Computed values

compound  symmetry  case  functional  remark  result
Pb₃Si₄Ge₇  R3m  keeping the Sn₃Si₄Ge₇ lattice  DFT (PBEsol)  -  density of states within about 0.4 eV of the Fermi level 0.189 states/eV per atom
TaNb₂Sn₃Se₆  P-62m  -  r2SCAN meta-GGA  doubtful: the k-mesh, or the interpolation on it, may be too coarse  density of states within about 0.4 eV of the Fermi level 0.413 states/eV per atom; energy of mixing from TaSnSe2 and NbSnSe2 in the P-6m2 structure -0.915 meV/atom
HfZrCo2Zn  C2  -  HISS+SOC  -  density of states within about 0.4 eV of the Fermi level 0.487 states/eV per atom
ordered Mg₀.₅Cd₀.₅Ge₂  P2/m  -  r²SCAN+SOC  -  density of states within about 0.4 eV of the Fermi level 0.226 states/eV per atom; energy of mixing from MgGe2 and CdGe2 in the R-3m structure 9.814 meV/atom
NiPt₂Fe  P4/mmm  -  DFT (PBEsol)  -  density of states within about 0.4 eV of the Fermi level 0.954 states/eV per atom; spin polarisation near the Fermi level -50.18 %; highest zone-centre vibration of the computed cell 251.0 cm⁻¹; largest spin moment on one atom 3.170 μB
PtPdS₄  P2₁/c  keeping the PtPdSe₄ lattice  r²SCAN+rVV10  -  density of states within about 0.4 eV of the Fermi level 0.132 states/eV per atom
SrCaIr₄Ge₄  Cmmm  -  r²SCAN+SOC  -  density of states within about 0.4 eV of the Fermi level 0.280 states/eV per atom
ZrCuGaSn  P-1  -  optB88-vdW  -  density of states within about 0.4 eV of the Fermi level 0.354 states/eV per atom